Simulation summary

hydroxylated m-ZrO$_2$($\bar{1}$11) slab carrying 4.5 bridging OH per nm², reaction O-H* + Ru(EtCp)2 → O-Ru(EtCp)* + EtCpH (Ru(EtCp)2 = bis(ethylcyclopentadienyl)ruthenium) at a full inhibitor layer of acetylacetone (enol) (bound by Hacac + OH* → C5H7O2* + H2O; 3.0 per nm²), less one molecule per cell,, A = 1.33 nm² per cell | HSE06-D3(BJ)//r²SCAN+rVV10 (remark: not checked against measurements; the reference layer relaxed to a lower form) | adsorbed-product state energy with respect to the isolated reactants 1.18 eV | reaction energy from the separated reactants to the separated products 1.19 eV
clean W(110) surface, reaction MoCp2H2 → C10H11Mo* + H* (by C-H scission; MoCp2H2 = bis(cyclopentadienyl)dihydridomolybdenum) at a full inhibitor layer of acetylacetone (enol) (bound by Hacac → C5H7O2* + ½ H2; 2.7 per nm²), A = 1.48 nm² per cell | r²SCAN+rVV10 (remark: the inhibitors move aside, over an unknown barrier) | length of the reacting C–H bond in the transition-state structure 1.54 Å | length of the reacting H–W bond in the transition-state structure 1.85 Å | length of the reacting C–W bond in the transition-state structure 2.39 Å